First-principles data

Crystal & Symmetry & Case & Theory & Result \\
\hline
MoO$_{6}$Sr$_{2}$Zn & Fm$\bar{3}$m, cubic & - & DFT-PBE & lowest optical-branch frequency at the BZ center (negative for an imaginary mode) -137.6 cm^-1 \\
cubic RbCdF3 & Pm-3m & - & DFT-PBEsol & total (electronic + ionic) dielectric constant 18 \\
Ge$_{2}$HfN$_{8}$Si$_{3}$ & C2, monoclinic & (001)-plane biaxial strain: -1% & DFT (r2SCAN) & ΔE vs. the undeformed cell 3.077 meV/atom; direction-averaged in-plane stress σ$_{ip}$ (positive for tension) -4.244 GPa \\
Al$_{4}$AsPSb$_{2}$ & Fmm2, orthorhombic & - & PW91 & hole effective mass (harmonic mean over directions) 0.358 m0 \\
zinc-blende cadmium selenide & - & [001] axis strained uniaxially by -1.5% & vdW-DF-C09 & lowest optical-branch frequency at the BZ center (negative for an imaginary mode) 177.6 cm^-1 \\
In$_{3}$N$_{7}$Sc$_{3}$Y & R3m, rhombohedral & - & DFT-PBEsol & electron effective mass m* 0.44 m0 \\
MgIrAs2 & R3m & - & PET-OMAD-S (machine-learned potential) & heat of formation 0.1 eV atom⁻¹ \\
Hf$_{3}$N$_{8}$Si$_{3}$ & Pm, monoclinic & - & PET-OMat-S (machine-learned potential) & atomic volume 14 A^3/atom \\
WO$_{2}$ (tungsten dioxide) & P6$_{3}$/mmc, hexagonal & - & rVV10 & bulk modulus 112 GPa \\
AuIn$_{2}$Ni$_{3}$ & P$\bar{6}$m2, hexagonal & - & DFT-PBEsol & heat of formation -0.1 eV atom⁻¹ \\
Co$_{2}$CuNi$_{2}$ & R3m, rhombohedral & - & PET-OMat-S (machine-learned potential) & elastic stiffness coefficient c$_{44}$ 69.12 GPa; Voigt-Reuss-Hill Poisson ratio ν$_{VRH}$ 0.303; v$_{L}$ (polycrystal) 5.726 km/s; transverse sound velocity v$_{t}$ of the polycrystalline aggregate 3.042 km/s; Debye temperature derived from elastic moduli 455.2 K \\
Mg$_{3}$S$_{4}$Zn & C2/m, monoclinic & - & DFT-PBEsol & mean distance between the sulfur site and the 6 closest atoms 2.571 Å \\